{"compound": "the Σ3 (110)/(114)[1-10] asymmetric tilt grain boundary in rock-salt HfN", "method": "r2SCAN + Landauer transport", "remark": "this method missed its lab check on pure metals' clean boundaries; may include another fault beside the boundary; a lower structure may exist; may not be converged", "specific resistance [fΩ m²]": 1.81, "mean electron reflection probability (incident from the (110) grain) [%]": 67.9, "mean electron reflection probability (incident from the (114) grain) [%]": 66.5, "Landauer conductance per area [×10¹⁵ S/m²]": 0.3711}